Compound	Symmetry	System	Theory	Formation energy [eV]
MgPt2Al	P4/mmm	neutral Al vacancy, Al-rich	r2SCAN	1.79
cesium neodymium silver telluride (CsNd2Ag3Te5)	No. 63	neutral tellurium-site vacancy (V_Te), Te-rich conditions	r²SCAN+rVV10	2.52
Ba3Rh4Sn4	I-43m	neutral Sn vacancy, Sn-rich	r2SCAN	2.37
KSbO3-type Ir3La3O11	-	neutral oxygen-site vacancy (V_O), O-rich conditions	r2SCAN	2.79
Tl2Ag2GeTe4	Fmm2	neutral Ag vacancy, Ag-rich	r²SCAN+rVV10	0.12
Er7PtS5	Cmcm	neutral S vacancy, S-rich	r2SCAN	4.61
ilmenite zinc metastannate	-	neutral tin-site vacancy (V_Sn), Sn-rich conditions	r2SCAN	9.75
Sc5Pd2Bi intermetallic	No. 140	neutral palladium-site vacancy (V_Pd), Pd-rich conditions	r2SCAN	2.69
gallium titanium nitride (GaTi4N3)	No. 194	neutral nitrogen-site vacancy (V_N), N-rich conditions	r2SCAN	3.44
cadmium beryllium sulfide (CdBeS2)	No. 122	neutral sulfur-site vacancy (V_S), S-rich conditions	r2SCAN	3.25
titanium vanadium aluminum nitride (Ti3VAl2N2)	No. 156	neutral nitrogen-site vacancy (v_N), N-rich conditions	r2SCAN	4.17
Sr2W2N5	C2/m	neutral N vacancy, N-rich	r2SCAN	2.04
indium niobate	No. 13	neutral indium-site vacancy (V_In), In-rich conditions	r²SCAN+rVV10	9.13
Ag2HgS3SiTe	No. 8	neutral silver-site vacancy (V_Ag), Ag-rich conditions	r²SCAN+rVV10	0.27
barium tungsten nitride (Ba2W2N5)	No. 12	neutral tungsten-site vacancy (V_W), W-rich conditions	r2SCAN	3.93
GaNTi2 MAX phase	-	neutral nitrogen-site vacancy (V_N), N-rich conditions	r²SCANh	5.12
1T-germanium ditelluride	No. 164	neutral germanium-site vacancy (V_Ge), Ge-rich conditions	r²SCAN+rVV10	1.26
calcium nickel tungsten oxide (Ca2NiWO6)	No. 14	neutral tungsten-site vacancy (V_W), W-rich conditions	r²SCAN+U	14.17
aluminum titanium nitride (Al2Ti5N3)	No. 166	neutral aluminum-site vacancy (V_Al), Al-rich conditions	r2SCAN	3.40
HfSnO4	P2/c	neutral O vacancy, O-rich	HSE06	4.63
potassium sodium tin selenide (K3NaSn3Se8)	No. 125	neutral selenium-site vacancy (V_Se), Se-rich conditions	r2SCAN	1.33
scandium zinc nitride (Sc2ZnN)	No. 63	neutral zinc-site vacancy (V_Zn), Zn-rich conditions	r2SCAN	1.97
hafnium zirconium nitride (HfZr2N4)	No. 122	neutral nitrogen-site vacancy (V_N), N-rich conditions	r2SCAN	2.79
MgHgTe2	R3m	neutral Te vacancy, Te-rich	r²SCAN+rVV10	1.82
Sn2Sb2Te5	P-3m1	neutral Te vacancy, Te-rich	r²SCAN+rVV10	1.74
praseodymium aluminum nitride (Pr3AlN)	No. 221	neutral nitrogen-site vacancy (V_N), N-rich conditions	r2SCAN	3.87
barium niobium oxide (Ba5Nb5O17)	No. 71	neutral oxygen-site vacancy (V_O), O-rich conditions	r2SCAN	4.99
Cd3Te2Se	Cc	neutral Cd vacancy, Cd-rich	r²SCAN+rVV10	2.81
gallium aluminum nitride (Ga2AlN3)	No. 36	neutral aluminum-site vacancy (V_Al), Al-rich conditions	r²SCAN+rVV10	9.62
Ag2MgGeO4	I-4	neutral Mg vacancy, Mg-rich	r2SCAN	8.03
tantalum niobium carbide (Ta2NbC3)	No. 164	neutral carbon-site vacancy (V_C), C-rich conditions	r2SCAN	0.37
half-Heusler MnPtSn	F-43m	neutral Mn vacancy, Mn-rich	r2SCAN	1.77